{"formula": "PbS", "sg": "#63", "case": "under an applied pressure of 6 GPa", "xc": "r²SCAN+rVV10", "remark": "doubtful", "589 nm extinction coefficient": 0.857}
{"formula": "In₄Al₂Sb₃As₃", "sg": "#115", "case": "under biaxial strain of -2.4% in the (001) plane", "xc": "DFT (PBEsol)", "remark": "doubtful", "589 nm extinction coefficient": 1.171}
{"formula": "InAl₂N₂As", "sg": "#156", "xc": "vdW-DF2", "589 nm extinction coefficient": 1.661, "real part of the complex refractive index at 193 nm": 1.481, "193 nm extinction coefficient": 1.449}
{"formula": "Au2Cu", "sg": "Fmmm", "case": "I4/mmm order", "xc": "DFT (PBEsol)", "589 nm extinction coefficient": 3.082, "193 nm extinction coefficient": 1.523}
{"formula": "Ca₂OsBiO₆", "sg": "#148", "xc": "hybrid DFT (HSE06)", "remark": "doubtful: two programs disagree under PBEsol", "589 nm extinction coefficient": 0.031}
{"formula": "Cu₄Al", "sg": "#198", "case": "under biaxial strain of +3% in the (001) plane", "xc": "PBEsol+D3(BJ)", "remark": "doubtful", "589 nm extinction coefficient": 4.230}
{"formula": "Pb₃MgS₄", "sg": "#65", "xc": "DFT (PBEsol)", "remark": "doubtful: two programs disagree under PBEsol", "589 nm extinction coefficient": 0.948}
{"formula": "V₄GaGe", "sg": "#123", "xc": "DFT (PBEsol)", "remark": "doubtful: two programs disagree under PBEsol", "589 nm extinction coefficient": 2.872}
{"formula": "Cd2Sn2STe3", "sg": "P4mm", "case": "on the lattice of Pb2Sn2STe3", "xc": "LAK", "remark": "doubtful", "589 nm extinction coefficient": 2.007}
{"formula": "Mo₄NiGaC₂", "sg": "#187", "xc": "DFT (PBEsol)", "remark": "doubtful: two programs disagree under PBEsol", "589 nm extinction coefficient": 3.540}
{"formula": "RbBrI₆", "sg": "#12", "case": "constrained to the CsBrI₆ lattice", "xc": "DFT (PBEsol)", "remark": "doubtful", "589 nm extinction coefficient": 2.075}
{"formula": "In3PAsSb", "sg": "Pm", "case": "-1.2% uniaxial strain along [100]", "xc": "SCAN", "remark": "doubtful", "589 nm extinction coefficient": 1.288}
{"formula": "SnCdSSe", "sg": "#10", "case": "(001)-plane biaxial strain: -2.4%, cell clamped out of plane", "xc": "DFT (PBEsol)", "remark": "doubtful", "589 nm extinction coefficient": 1.946}
{"formula": "NbCo3Al2", "sg": "P4/mmm", "xc": "DFT (PBEsol)", "remark": "doubtful", "589 nm extinction coefficient": 3.494}
{"formula": "MgZn₃Se₂Te₂", "sg": "#35", "xc": "hybrid DFT (HSE06)", "remark": "doubtful", "589 nm extinction coefficient": 0.014}
{"formula": "AgCuTeO4", "sg": "I-4", "xc": "DFT (r2SCAN)", "remark": "doubtful: two programs disagree under PBEsol", "589 nm extinction coefficient": 0.481}
{"formula": "Ag₄C₄N₄Te₃S", "sg": "#6", "case": "(001)-plane biaxial strain: +4.5%, cell clamped out of plane", "xc": "DFT (r2SCAN)", "remark": "doubtful", "589 nm extinction coefficient": 0.025}
{"formula": "Ru₃Co₂Al₅", "sg": "#10", "xc": "DFT (PBEsol)", "remark": "doubtful: two programs disagree under PBEsol", "589 nm extinction coefficient": 2.704}
{"formula": "PbGe₂Si₅", "sg": "#25", "case": "under an applied pressure of 6 GPa", "xc": "DFT (r2SCAN)", "remark": "doubtful", "589 nm extinction coefficient": 0.387}
{"formula": "LiZrPtGa", "sg": "#216", "xc": "DFT (r2SCAN)", "remark": "doubtful: two programs disagree under PBEsol", "589 nm extinction coefficient": 0.460}
{"formula": "Sc₂Au", "sg": "#139", "xc": "DFT (PBEsol)", "remark": "doubtful: two programs disagree under PBEsol", "589 nm extinction coefficient": 3.127}
{"formula": "Li₄CdN₂", "sg": "#12", "case": "under biaxial strain of -2.4% in the (0001) plane", "xc": "DFT (r2SCAN)", "remark": "doubtful", "589 nm extinction coefficient": 0.330}
{"formula": "KBaHgSb", "sg": "P42/mmc", "xc": "DFT (r2SCAN)", "remark": "doubtful", "589 nm extinction coefficient": 2.765}
{"formula": "ZrTa₂Al₄", "sg": "#139", "xc": "DFT (PBEsol)", "remark": "doubtful: two programs disagree under PBEsol", "589 nm extinction coefficient": 2.854}